Computed values

LAK on r²SCAN geometries predicts that cubic ZnS (F-43m) containing 1.6×10²¹ cm⁻³ substitutional Br on S sites (6.25% site fraction) (periodic charge-neutral doping, pristine r2SCAN lattice constants, SOC not included) (remark: not checked against measurements) has a valence-band shift ΔEv relative to the undoped crystal, aligned at the host cores of -0.091 eV, a band-unfolding weight of the VBM state of 95 %, a fraction of the valence band edge state on bromine of 2.0 %, a ΔE_CBM (doped minus undoped, host cores aligned) of -0.084 eV, a spectral weight retained by the conduction band edge of 97 % and a Br contribution to the conduction band minimum of 1.9 %. TASK on r²SCAN geometries predicts that anatase TiO2 (I41/amd) with Sb on 1.56% of the Ti sites (4.6×10²⁰ cm⁻³) (periodic array of neutral dopants, at the undoped r2SCAN lattice, no spin-orbit coupling) (remark: not checked against measurements) has a valence-band shift ΔEv relative to the undoped crystal, aligned at the host cores of -0.028 eV, a band-unfolding weight of the VBM state of 99 %, a fraction of the valence band edge state on antimony of 0.1 %, a ΔE_CBM (doped minus undoped, host cores aligned) of 0.034 eV, a spectral weight retained by the conduction band edge of 98 % and a Sb contribution to the conduction band minimum of 0.0 %. LAK on r²SCAN geometries gives AlN (P63mc) with Sn on 2.78% of the Al sites (1.3×10²¹ cm⁻³) (periodic array of neutral dopants, at the undoped r2SCAN lattice, no spin-orbit coupling) (remark: not checked against measurements) a valence-band shift ΔEv relative to the undoped crystal, aligned at the host cores of -0.004 eV, a band-unfolding weight of the VBM state of 91 %, a fraction of the valence band edge state on tin of 1.5 % and an energy of the minority-spin valence band edge relative to the majority-spin edge of 0.039 eV. TASK on r²SCAN geometries predicts that heavily Sn-doped InAlP2 (P-4m2) with 6.25% substitution on the Al sublattice (6.8×10²⁰ cm⁻³) (ordered alloy supercell, periodic charge-neutral doping, pristine r2SCAN lattice constants, SOC not included) (remark: not checked against measurements) has a valence-band shift ΔEv relative to the undoped crystal, aligned at the host cores of -0.020 eV, a band-unfolding weight of the VBM state of 99 %, a fraction of the valence band edge state on tin of 0.5 %, an energy of the minority-spin valence band edge relative to the majority-spin edge of 0.023 eV, a ΔE_CBM (doped minus undoped, host cores aligned) of -0.032 eV and a spectral weight retained by the conduction band edge of 99 %. TASK on r²SCAN geometries predicts that ZnSe (F-43m) with a substitutional aluminum concentration of 1.4×10²¹ cm⁻³ (6.25% of the zinc sublattice) (periodic charge-neutral doping, pristine r2SCAN lattice constants, SOC not included) (remark: not checked against measurements) has a valence-band shift ΔEv relative to the undoped crystal, aligned at the host cores of -0.133 eV, a band-unfolding weight of the VBM state of 95 %, a fraction of the valence band edge state on aluminum of 0.2 %, a ΔE_CBM (doped minus undoped, host cores aligned) of -0.133 eV, a spectral weight retained by the conduction band edge of 100 % and an Al contribution to the conduction band minimum of 2.8 %. r2SCAN predicts that heavily Ga-doped Si3Ge (P-4m2) with 0.694% substitution on the Si sublattice (2.5×10²⁰ cm⁻³) (ordered alloy, charge-neutral dopants repeated periodically, Si_2Ge_2-coordinated site, cell at the pristine-host r2SCAN lattice, site symmetry mm2 (C2v), spin-orbit omitted) (remark: not checked against measurements; another form is close in energy, and other methods may prefer it) has a valence-band shift ΔEv relative to the undoped crystal, aligned at the host cores of 0.060 eV, a band-unfolding weight of the VBM state of 92 %, a fraction of the valence band edge state on gallium of 2.6 %, a ΔE_CBM (doped minus undoped, host cores aligned) of 0.019 eV, a spectral weight retained by the conduction band edge of 100 % and a Ga contribution to the conduction band minimum of 0.4 %. LAK on r²SCAN+rVV10 geometries predicts that rhenium-doped 2H-MoTe2 (P63/mmc) at a doping concentration of 1.6×10²¹ cm⁻³ (12.5% of Mo sites) (bulk van der Waals crystal, ordered neutral dopants, lattice fixed at undoped-host r2SCAN+rVV10 values, mm2 (C2v) site, without spin-orbit coupling) (remark: not checked against measurements; another form is close in energy, and other methods may prefer it) has a valence-band shift ΔEv relative to the undoped crystal, aligned at the host cores of -0.075 eV, a band-unfolding weight of the VBM state of 95 %, a fraction of the valence band edge state on rhenium of 6.7 %, an energy of the minority-spin valence band edge relative to the majority-spin edge of 0.102 eV, a ΔE_CBM (doped minus undoped, host cores aligned) of -0.095 eV and a spectral weight retained by the conduction band edge of 53 %. r2SCAN predicts that AlN (P63mc) with O on 2.78% of the N sites (1.3×10²¹ cm⁻³) (periodic array of neutral dopants, at the undoped r2SCAN lattice, no spin-orbit coupling) (remark: not checked against measurements) has a valence-band shift ΔEv relative to the undoped crystal, aligned at the host cores of -0.059 eV, a band-unfolding weight of the VBM state of 97 %, a fraction of the valence band edge state on oxygen of 0.4 %, a ΔE_CBM (doped minus undoped, host cores aligned) of -0.278 eV, a spectral weight retained by the conduction band edge of 90 % and an O contribution to the conduction band minimum of 5.2 %. r2SCAN gives GaP (F-43m) with Te on 6.25% of the P sites (1.5×10²¹ cm⁻³) (periodic array of neutral dopants, at the undoped r2SCAN lattice, no spin-orbit coupling) (remark: not checked against measurements) a valence-band shift ΔEv relative to the undoped crystal, aligned at the host cores of -0.055 eV, a band-unfolding weight of the VBM state of 99 %, a fraction of the valence band edge state on tellurium of 7.1 %, a ΔE_CBM (doped minus undoped, host cores aligned) of -0.155 eV, a spectral weight retained by the conduction band edge of 82 % and a Te contribution to the conduction band minimum of 4.6 %. LAK on r²SCAN geometries predicts that Pb-doped InGaZnO4 (R3m, 6.25% of Zn sites, 7.7×10²⁰ cm⁻³) (gallium and zinc occupying different crystal layers, neutral dopant superlattice, r2SCAN cell parameters of the undoped host, site symmetry m (Cs), SOC excluded) (remark: not checked against measurements) has a valence-band shift ΔEv relative to the undoped crystal, aligned at the host cores of -0.040 eV, a band-unfolding weight of the VBM state of 93 % and a fraction of the valence band edge state on lead of 0.2 %. TASK on r²SCAN geometries gives Si3Ge (P-4m2) with Tl on 6.25% of the Ge sites (7.5×10²⁰ cm⁻³) (ordered alloy, periodic array of neutral dopants, at the undoped r2SCAN lattice, no spin-orbit coupling) (remark: not checked against measurements) a valence-band shift ΔEv relative to the undoped crystal, aligned at the host cores of 0.205 eV, a band-unfolding weight of the VBM state of 88 %, a fraction of the valence band edge state on thallium of 6.8 %, a ΔE_CBM (doped minus undoped, host cores aligned) of 0.033 eV, a spectral weight retained by the conduction band edge of 98 % and a Tl contribution to the conduction band minimum of 3.6 %. LAK on r²SCAN geometries gives 2H-CdSe (P6₃mc) with Ga substituting for 2.78% of the Cd, 4.9×10²⁰ cm⁻³ (periodically repeated neutral impurity, at the pure host's r2SCAN+rVV10 lattice constants, SOC not included) (remark: not checked against measurements) a valence-band shift ΔEv relative to the undoped crystal, aligned at the host cores of -0.033 eV, a band-unfolding weight of the VBM state of 95 %, a fraction of the valence band edge state on gallium of 0.1 %, a ΔE_CBM (doped minus undoped, host cores aligned) of -0.116 eV, a spectral weight retained by the conduction band edge of 94 % and a Ga contribution to the conduction band minimum of 4.9 %. TASK on r²SCAN geometries gives heavily As-doped Si3Ge (P-4m2) with 0.521% substitution on the Si sublattice (1.9×10²⁰ cm⁻³) (ordered alloy, charge-neutral dopants repeated periodically, Si_2Ge_2-coordinated site, cell at the pristine-host r2SCAN lattice, site symmetry mm2 (C2v), spin-orbit omitted) (remark: not checked against measurements; another form is close in energy, and other methods may prefer it) a valence-band shift ΔEv relative to the undoped crystal, aligned at the host cores of -0.012 eV, a band-unfolding weight of the VBM state of 99 %, a fraction of the valence band edge state on arsenic of 0.3 %, a ΔE_CBM (doped minus undoped, host cores aligned) of -0.028 eV, a spectral weight retained by the conduction band edge of 100 % and an As contribution to the conduction band minimum of 0.7 %. LAK on r²SCAN geometries predicts that Al-doped MgZnO2 (Pmc2₁), 12.5% Al_Mg, 2.6×10²¹ cm⁻³ (ordered alloy supercell, periodic charge-neutral doping, pristine r2SCAN lattice constants, SOC not included) (remark: not checked against measurements) has a valence-band shift ΔEv relative to the undoped crystal, aligned at the host cores of -0.114 eV, a band-unfolding weight of the VBM state of 93 %, a fraction of the valence band edge state on aluminum of 0.2 %, a ΔE_CBM (doped minus undoped, host cores aligned) of -0.167 eV, a spectral weight retained by the conduction band edge of 98 % and an Al contribution to the conduction band minimum of 2.4 %. TASK on r²SCAN geometries gives diamond (Fd-3m) with Te on 3.12% of the C sites (5.5×10²¹ cm⁻³) (periodic array of neutral dopants, at the undoped r2SCAN lattice, site symmetry 3m, no spin-orbit coupling) (remark: not checked against measurements; another form is close in energy, and other methods may prefer it; its carriers are neither clearly free nor bound) a valence-band shift ΔEv relative to the undoped crystal, aligned at the host cores of 0.125 eV, a band-unfolding weight of the VBM state of 84 % and a fraction of the valence band edge state on tellurium of 10 %. LAK on r²SCAN geometries predicts that R3m-phase InGaZnO4 doped on the Ga site at Y/(Y + Ga) = 11.1 at.% (1.4×10²¹ Y atoms/cm³) (crystal with separate Ga and Zn layers, neutral dopants in a periodic supercell, undoped r2SCAN lattice parameters, without SOC) (remark: not checked against measurements) has a valence-band shift ΔEv relative to the undoped crystal, aligned at the host cores of 0.017 eV, a band-unfolding weight of the VBM state of 97 %, a fraction of the valence band edge state on yttrium of 0.3 %, a ΔE_CBM (doped minus undoped, host cores aligned) of 0.130 eV, a spectral weight retained by the conduction band edge of 93 % and an Y contribution to the conduction band minimum of 1.4 %. HSE06 on r²SCAN geometries gives Pb-doped 4H-SiC (P6₃mc, 1.56% of C sites substituted, 7.6×10²⁰ cm⁻³) (periodic neutral impurity centers of 3m symmetry, hexagonal site with a first shell of 4 Si, pristine r2SCAN lattice vectors, non-SOC calculation) (remark: not checked against measurements; another form is close in energy, and other methods may prefer it) a valence-band shift ΔEv relative to the undoped crystal, aligned at the host cores of -0.140 eV, a band-unfolding weight of the VBM state of 83 %, a fraction of the valence band edge state on lead of 1.2 %, a ΔE_CBM (doped minus undoped, host cores aligned) of -0.032 eV, a spectral weight retained by the conduction band edge of 89 % and a Pb contribution to the conduction band minimum of 2.1 %. LAK on r²SCAN geometries gives AlSb (F-43m) with a substitutional silicon concentration of 1.1×10²¹ cm⁻³ (6.25% of the aluminum sublattice) (periodically repeated neutral impurity, at the pure host's r2SCAN+rVV10 lattice constants, SOC not included) (remark: not checked against measurements; its carriers are neither clearly free nor bound) a valence-band shift ΔEv relative to the undoped crystal, aligned at the host cores of -0.050 eV, a band-unfolding weight of the VBM state of 99 %, a fraction of the valence band edge state on silicon of 0.8 % and an energy of the minority-spin valence band edge relative to the majority-spin edge of 0.013 eV. HSE06 on r²SCAN geometries gives 2H-CdSe (P6₃mc) with Al substituting for 2.78% of the Cd, 4.9×10²⁰ cm⁻³ (periodically repeated neutral impurity, at the pure host's r2SCAN+rVV10 lattice constants, SOC not included) (remark: not checked against measurements) a valence-band shift ΔEv relative to the undoped crystal, aligned at the host cores of -0.043 eV, a band-unfolding weight of the VBM state of 93 %, a fraction of the valence band edge state on aluminum of 0.1 %, a ΔE_CBM (doped minus undoped, host cores aligned) of -0.110 eV, a spectral weight retained by the conduction band edge of 99 % and an Al contribution to the conduction band minimum of 1.5 %. TASK on r²SCAN geometries gives heavily carbon-doped InN (P63mc, 6.25% of the indium replaced, 2.0×10²¹ dopant atoms/cm³) (neutral dopants in periodic images, cell of undoped host at r2SCAN, Cs, no SOC) (remark: not checked against measurements; the host is distorted throughout the cell) a valence-band shift ΔEv relative to the undoped crystal, aligned at the host cores of -0.006 eV, a band-unfolding weight of the VBM state of 58 %, a fraction of the valence band edge state on carbon of 0.2 %, a ΔE_CBM (doped minus undoped, host cores aligned) of -0.151 eV, a spectral weight retained by the conduction band edge of 82 % and a C contribution to the conduction band minimum of 1.1 %. TASK on r²SCAN+rVV10 geometries predicts that 2H-MoS2 (P63/mmc) with Cl on 2.08% of the S sites (7.7×10²⁰ cm⁻³) (bulk layered crystal, periodic array of neutral dopants, at the undoped r2SCAN+rVV10 lattice, site symmetry m, no spin-orbit coupling) (remark: not checked against measurements; another form is close in energy, and other methods may prefer it) has a valence-band shift ΔEv relative to the undoped crystal, aligned at the host cores of -0.016 eV, a band-unfolding weight of the VBM state of 98 %, a fraction of the valence band edge state on chlorine of 0.2 %, an energy of the minority-spin valence band edge relative to the majority-spin edge of 0.024 eV, a ΔE_CBM (doped minus undoped, host cores aligned) of -0.014 eV and a spectral weight retained by the conduction band edge of 78 %. r2SCAN predicts that heavily tin-doped InN (P63mc, 6.25% of the indium replaced, 2.0×10²¹ dopant atoms/cm³) (periodic charge-neutral doping, pristine r2SCAN lattice constants, SOC not included) (remark: not checked against measurements) has a valence-band shift ΔEv relative to the undoped crystal, aligned at the host cores of -0.058 eV, a band-unfolding weight of the VBM state of 90 % and a fraction of the valence band edge state on tin of 0.3 %. HSE06 on r²SCAN geometries predicts that chlorine-doped InAs (F-43m) with a dopant concentration of 5.6×10²⁰ atoms/cm³ (3.12% of the arsenic replaced) (periodic array of neutral dopants, at the undoped r2SCAN+rVV10 lattice, site symmetry mm2, no spin-orbit coupling) (remark: not checked against measurements; the host is distorted throughout the cell) has a valence-band shift ΔEv relative to the undoped crystal, aligned at the host cores of -0.058 eV, a band-unfolding weight of the VBM state of 88 % and a fraction of the valence band edge state on chlorine of 0.6 %. r²SCAN on r²SCAN+rVV10 geometries gives 2H-MoSe2:Sb (P63/mmc, [Sb] = 6.7×10²⁰ cm⁻³, 2.08% of Se sites) (non-SOC calculation, bulk layered phase, ordered array of charge-neutral dopants, undoped lattice constants from r2SCAN+rVV10) (remark: not checked against measurements) a valence-band shift ΔEv relative to the undoped crystal, aligned at the host cores of 0.064 eV, a band-unfolding weight of the VBM state of 96 %, a fraction of the valence band edge state on antimony of 3.2 %, a ΔE_CBM (doped minus undoped, host cores aligned) of 0.019 eV, a spectral weight retained by the conduction band edge of 98 % and a Sb contribution to the conduction band minimum of 0.4 %. LAK on r²SCAN geometries predicts that titanium-doped GaAs (F-43m) with a dopant concentration of 6.9×10²⁰ atoms/cm³ (3.12% of the gallium replaced) (non-SOC calculation, ordered array of charge-neutral dopants, undoped r2SCAN cell parameters, dopant point group -42m) (remark: not checked against measurements; another form is close in energy, and other methods may prefer it) has a valence-band shift ΔEv relative to the undoped crystal, aligned at the host cores of -0.097 eV, a band-unfolding weight of the VBM state of 92 %, a fraction of the valence band edge state on titanium of 4.3 %, an energy of the minority-spin valence band edge relative to the majority-spin edge of 0.015 eV, a ΔE_CBM (doped minus undoped, host cores aligned) of 0.044 eV and a spectral weight retained by the conduction band edge of 89 %. TASK on r²SCAN geometries predicts that lead-doped GaAs (F-43m) with a dopant concentration of 6.9×10²⁰ atoms/cm³ (3.12% of the gallium replaced) (periodic charge-neutral doping, pristine r2SCAN lattice constants, SOC not included) (remark: not checked against measurements) has a valence-band shift ΔEv relative to the undoped crystal, aligned at the host cores of 0.009 eV, a band-unfolding weight of the VBM state of 98 %, a fraction of the valence band edge state on lead of 1.3 % and an energy of the minority-spin valence band edge relative to the majority-spin edge of 0.023 eV. r2SCAN gives Zn2SnO4 (P4122) with Ta at 1.5×10²¹ cm⁻³ on 12.5% of Sn sites (periodic charge-neutral doping, pristine r2SCAN lattice constants, SOC not included) (remark: not checked against measurements) a valence-band shift ΔEv relative to the undoped crystal, aligned at the host cores of -0.076 eV, a band-unfolding weight of the VBM state of 97 %, a fraction of the valence band edge state on tantalum of 0.1 %, a ΔE_CBM (doped minus undoped, host cores aligned) of 0.079 eV, a spectral weight retained by the conduction band edge of 97 % and a Ta contribution to the conduction band minimum of 1.0 %. TASK on r²SCAN+rVV10 geometries gives 2H-MoS2:Hf (P63/mmc, [Hf] = 7.7×10²⁰ cm⁻³, 4.17% of Mo sites) (non-SOC calculation, bulk layered phase, ordered array of charge-neutral dopants, undoped lattice constants from r2SCAN+rVV10) (remark: not checked against measurements; its carriers just fill a band of the ordered array, and might be free in a random alloy) a valence-band shift ΔEv relative to the undoped crystal, aligned at the host cores of 0.133 eV, a band-unfolding weight of the VBM state of 87 %, a fraction of the valence band edge state on hafnium of 2.5 %, a ΔE_CBM (doped minus undoped, host cores aligned) of 0.035 eV, a spectral weight retained by the conduction band edge of 93 % and a Hf contribution to the conduction band minimum of 0.2 %. LAK on r²SCAN geometries gives AlAs (F-43m) with a substitutional germanium concentration of 1.4×10²¹ cm⁻³ (6.25% of the arsenic sublattice) (periodic charge-neutral doping, pristine r2SCAN lattice constants, SOC not included) (remark: not checked against measurements) a valence-band shift ΔEv relative to the undoped crystal, aligned at the host cores of 0.302 eV, a band-unfolding weight of the VBM state of 81 %, a fraction of the valence band edge state on germanium of 19 %, a ΔE_CBM (doped minus undoped, host cores aligned) of 0.081 eV, a spectral weight retained by the conduction band edge of 99 % and a Ge contribution to the conduction band minimum of 2.2 %. r2SCAN predicts that cubic SrTiO3 (Pm-3m) with W on 12.5% of the Ti sites (2.1×10²¹ cm⁻³) (periodic array of neutral dopants, at the undoped r2SCAN lattice, no spin-orbit coupling) (remark: not checked against measurements) has a valence-band shift ΔEv relative to the undoped crystal, aligned at the host cores of -0.237 eV, a band-unfolding weight of the VBM state of 99 %, a fraction of the valence band edge state on tungsten of 0.0 %, a ΔE_CBM (doped minus undoped, host cores aligned) of -0.184 eV, a spectral weight retained by the conduction band edge of 70 % and a W contribution to the conduction band minimum of 29 %. LAK on r²SCAN+rVV10 geometries gives sulfur-doped 2H-MoSe2 (P63/mmc) at a doping concentration of 2.0×10²¹ cm⁻³ (6.25% of Se sites) (non-SOC calculation, bulk layered phase, ordered array of charge-neutral dopants, undoped lattice constants from r2SCAN+rVV10) (remark: not checked against measurements) a valence-band shift ΔEv relative to the undoped crystal, aligned at the host cores of 0.014 eV, a band-unfolding weight of the VBM state of 99 %, a fraction of the valence band edge state on sulfur of 2.3 %, a ΔE_CBM (doped minus undoped, host cores aligned) of 0.011 eV, a spectral weight retained by the conduction band edge of 96 % and a S contribution to the conduction band minimum of 1.1 %. r2SCAN predicts that magnesium-doped GaSb (F-43m) with a dopant concentration of 2.7×10²⁰ atoms/cm³ (1.56% of the gallium replaced) (periodically repeated neutral impurity, at the pure host's r2SCAN+rVV10 lattice constants, SOC not included) (remark: not checked against measurements) has a valence-band shift ΔEv relative to the undoped crystal, aligned at the host cores of 0.032 eV, a band-unfolding weight of the VBM state of 98 %, a fraction of the valence band edge state on magnesium of 0.2 %, a ΔE_CBM (doped minus undoped, host cores aligned) of 0.036 eV, a spectral weight retained by the conduction band edge of 96 % and a Mg contribution to the conduction band minimum of 0.0 %.